Calculated properties

[r²SCAN] ZrWS4 (Pc): average distance from the S site to its first coordination shell = 2.693 Å